trigonal ZrMo2O8 (P-31c): theory against experiment

Bulk modulus
- lab: 17 GPa (α)
- calculated, r2SCAN+rVV10: 35 GPa